According to hybrid DFT (HSE06), the vacancy-silicon pair (V_B–Si_B) in cubic BN (charge +1, spin 3/2, about Cs symmetry, nucleus: B with 4 N at 1.53 to 1.58 Å, 3.09 Å from the atom with the most spin, mean of 2 alike) (remark: in a test radical the isotropic part was over 25% off the all-electron value) has a principal ¹¹B hyperfine coupling constant of smallest magnitude of -4.55 MHz, a ¹¹B principal hyperfine component A_2 (intermediate in magnitude) of -7.33 MHz, a boron-11 HFC principal value (largest in magnitude) of -8.07 MHz and a core-polarization correction to the ¹¹B Fermi-contact hyperfine coupling of 0.64 MHz.
According to hybrid DFT (HSE06), the nitrogen-boron pair (N_O–B_Si) in zircon-type HfSiO₄ (charge +3, spin 1/2, about C1 symmetry, nucleus: B with 4 O at 1.41 to 1.62 Å, part of the defect, 2.82 Å from the atom with the most spin) (remark: in a test radical the isotropic part was over 25% off the all-electron value) has a principal ¹¹B hyperfine coupling constant of smallest magnitude of -0.44 MHz, a ¹¹B principal hyperfine component A_2 (intermediate in magnitude) of -0.54 MHz, a boron-11 HFC principal value (largest in magnitude) of 2.38 MHz and a core-polarization correction to the ¹¹B Fermi-contact hyperfine coupling of -0.02 MHz.
According to hybrid DFT (HSE06), the vacancy-boron pair (V_Al–B_Al) in 2H-AlN (charge -1, spin 1, about C1 symmetry, nucleus: B with 4 N at 1.59 to 1.66 Å, part of the defect, 1.59 Å from the atom with the most spin) (remark: in a test radical the isotropic part was over 25% off the all-electron value) has a principal ¹¹B hyperfine coupling constant of smallest magnitude of -9.16 MHz, a ¹¹B principal hyperfine component A_2 (intermediate in magnitude) of -12.7 MHz, a boron-11 HFC principal value (largest in magnitude) of -13.6 MHz and a core-polarization correction to the ¹¹B Fermi-contact hyperfine coupling of 1.08 MHz.